DFT results

HfTi2C2 in P3m1, at 10 GPa
functional: hybrid DFT (HSE06)
DOS near EF (about ±0.2 eV): 0.204 states/eV per atom

HgBi2 in P-3m1
functional: vdW-DF2
DOS near EF (about ±0.2 eV): 0.245 states/eV per atom
average vF: 5.878 10⁵ m/s

Ta2W2Cu in I4/mmm
functional: hybrid DFT (HSE06)
DOS near EF (about ±0.2 eV): 0.502 states/eV per atom
VRH shear modulus G: 79.02 GPa
isotropic Young's modulus in the Voigt–Reuss–Hill (VRH) scheme: 213.6 GPa
c11: 334.3 GPa
c12: 232.9 GPa
c13: 188.7 GPa

LuScSi in I4/mmm, tetragonal, (001) in-plane biaxial strain of -3%
functional: LAK
DOS near EF (about ±0.2 eV): 0.953 states/eV per atom

AgZn5 in Cmmm, orthorhombic
functional: MS0
DOS near EF (about ±0.2 eV): 0.277 states/eV per atom

CaAuAs in P-6m2, hexagonal, +2.4% strain along the [1-100] axis, no transverse cell relaxation
functional: DFT (r2SCAN)
DOS near EF (about ±0.2 eV): 0.220 states/eV per atom
average vF: 4.096 10⁵ m/s
energy relative to the unstrained structure: 5.545 meV/atom
tension-positive uniaxial stress: 3.191 GPa

TiIr2Ni in I-4m2, tetragonal, at the lattice parameters of TiCo2Ni
functional: DFT-PBEsol
DOS near EF (about ±0.2 eV): 1.006 states/eV per atom
average vF: 2.393 10⁵ m/s
largest on-site spin moment: 0.000 μ_B

Ta2Se3 in P2_1/m, monoclinic, (001) in-plane biaxial strain of +3%
functional: HISS
DOS near EF (about ±0.2 eV): 0.265 states/eV per atom
energy relative to the unstrained structure: 16.26 meV/atom
mean biaxial stress (tension positive): 3.813 GPa